Simulation summary

Q: What does r2SCAN on HSE06 geometries give for Feᵢ in monoclinic HfO₂ (space group P2₁/c) (charge -1, spin 1/2, about C1 symmetry, nucleus: Hf with 7 O at 2.04 to 2.25 Å, 4.43 Å from the atom with the most spin) (remark: hardly checked against measurements for such a metal; the orbital term is left out, and may be large; the isotropic part lacks core polarization)?
A: The isotropic hyperfine coupling constant of ¹⁷⁷Hf is 11.3 MHz and the ¹⁷⁷Hf anisotropic hyperfine parameter b (A∥ = a + 2b) is 0.87 MHz.